Simulation summary

* ZrVSi in P4/nmm, no. 129: PET-MAD-S 1.6 (machine-learned potential) E_f -0.81 eV atom⁻¹
* Hf2NiPtGe2 in P-4m2, no. 115: LDA (remark: doubtful: it includes the strain energy of another functional's geometry) E_f -0.90 eV atom⁻¹
* TaMoSe4 in Cm, no. 8: MS2 (remark: doubtful: it includes the strain energy of another functional's geometry) E_f -0.74 eV atom⁻¹
* ordered Sn0.5Si0.5 in Imm2, no. 44: r2SCAN E_f 0.21 eV atom⁻¹
* PdNiSi2 in Pmm2: LDA (remark: doubtful: it includes the strain energy of another functional's geometry) E_f -0.51 eV atom⁻¹
* In3AlSb4 in Pmm2: MACE-MPA-0 (machine-learned potential) E_f -0.13 eV atom⁻¹
* Al3GaTe4 in I-42m: PET-OMAD-S (machine-learned potential) E_f -0.12 eV atom⁻¹
* Sr2ZrSnO6 in P4/mbm, no. 127: vdW-DF-cx (remark: doubtful: it includes the strain energy of another functional's geometry) E_f -3.10 eV atom⁻¹
* LaCuNCl in R3m: PBE E_f -1.10 eV atom⁻¹
* ZrSnSe4 in C2/m, no. 12, free-standing 2D crystal, 1-layer slab: vdW-DF-cx (remark: doubtful: it includes the strain energy of another functional's geometry) E_f -0.72 eV atom⁻¹
* BaS (barium sulphide) in P6_3/mmc, no. 194: PBEsol E_f -2.05 eV atom⁻¹ [expt.: BaS (Fm-3m): formation enthalpy = -460 kJ/mol (298 K)]
* ordered Hf0.5Ti0.5Ta0.5Nb0.5O4 in Cmm2, no. 35: SevenNet-l3i5 (machine-learned potential) E_f -2.88 eV atom⁻¹